Calculated properties

optB88-vdW//rev-vdW-DF2 run on surface reaction BH2Cl_ads → BHCl_ads + H_ads on single-crystal Ru(0001) (remark: not checked against measurements) finished: energy change of the surface reaction, each species adsorbed on its own = 0.04 eV
ωB97M-V//r2SCAN+rVV10 with a CCSD(T) cluster correction run on amorphous SiO2 with an areal OH density of 4.1 groups/nm², reaction O-H* + O-GaEt2* → (O)2GaEt* + C2H6 (later ligand exchange; following O-H* + GaEt3 → O-GaEt2* + C2H6; the grafted Ga is bonded to one O and one OH of the surface), 1.45 nm² cell (remark: not checked against measurements; one patch of a glass that a learned potential made) finished: reaction energy including product desorption = -0.30 eV, surface reaction energy excluding product desorption = -0.55 eV, ΔE_des of the gaseous product = 0.25 eV
optB88-vdW//rev-vdW-DF2 run on conversion of surface-bound Al(CH3)2 and MoCl4 into surface-bound Al(CH3)2Cl and MoCl3 on Mo(110) (remark: this method puts whole depositions too far uphill) finished: energy change of the surface reaction, each species adsorbed on its own = 0.64 eV
RPBE//rev-vdW-DF2 run on reaction AlH2(Me-amd)* → AlH(Me-amd)* + H* on Rh(111), Me-amd: N,N'-dimethylacetamidinate (remark: this method puts whole depositions too far uphill; a bond is so stretched that an adsorbate may be little more than its pieces) finished: energy change of the surface reaction, each species adsorbed on its own = -0.06 eV
r2SCAN+rVV10//rev-vdW-DF2 run on splitting of CHCC* into CH* and C2* on the tetragonal MoSi2(112) surface with silicon as the outermost layer (remark: not checked against measurements; the surface itself rearranges) finished: energy change of the surface reaction, each species adsorbed on its own = 0.86 eV
RPBE//r2SCAN+rVV10 run on Ir(111) with 1.0 O per nm² on its terrace, etch step *IrO2 + *O → IrO3(g) (the Ir is an adatom, and takes O from the terrace), 1.02 nm² cell (remark: not checked against measurements; the open-shell product is less sure) finished: ΔE to the separated products = 2.33 eV, energy change on desorption of the gaseous product = 1.42 eV
optB88-vdW//r2SCAN+rVV10 run on TiN(100) (clean surface), reaction [C4H9S]* + SiH2I2 → I* + [C4H9S]SiH2I at a full inhibitor layer of butanethiol (bound by BuSH → C4H9S* + ½ H2; 5.6 per nm²), 1.78 nm² cell (remark: not checked against measurements; other bonds change too; the reference layer relaxed to a lower form) finished: adsorbed-product state energy with respect to the isolated reactants = -0.02 eV, reaction energy from the separated reactants to the separated products = 0.76 eV